amorphous SiO2 with 4.1 OH per nm², reaction OH* + Hthd → thd* + H2O (Hthd = 2,2,6,6-tetramethyl-3,5-heptanedione (enol)), 1.45 nm² cell, gas at 10 Pa
functional: transition-state theory on rev-vdW-DF2//r²SCAN+rVV10
remark: this method missed its lab check on sticking probabilities; one patch of a glass that a learned potential made; the slab has a lower form
Arrhenius activation energy of the reaction from the adsorbed state (250 °C): 1.18 eV
log10 of the rate constant of the reaction from the adsorbed state in s⁻¹ (250 °C): 0.6
log10 of the reverse rate constant in s⁻¹ (250 °C): 7.3
log10 of the reaction probability per collision (250 °C): -8.0

a-Si3N4 surface bearing 4.3 NH2 groups and 4.3 NH groups per nm², reaction [C3H6Cl2Si]H* + RuO4 → [C3H6Cl2Si]ORuO2(OH)* at a full inhibitor layer of trichloro(propyl)silane (bound by Si(nPr)Cl3 + H* → SiC3H7Cl2* + HCl; 2.6 per nm²), less one molecule per cell,, 1.16 nm² slab cell, gas phase at 10 Pa
functional: transition-state theory on rev-vdW-DF2//r²SCAN+rVV10
remark: not checked against measurements; from a constrained structure, not a true saddle; its edge-sharing tetrahedra may be unusually reactive; one patch of a glass that a learned potential made; the slab has a lower form; with estimated vibrations
Arrhenius activation energy of the reaction from the adsorbed state (250 °C): 1.00 eV
log10 of the rate constant of the reaction from the adsorbed state in s⁻¹ (250 °C): 1.7
log10 of the reverse rate constant in s⁻¹ (250 °C): 0.1
log10 of the forward rate per site in s⁻¹, ignoring the reverse reaction (250 °C): -6.6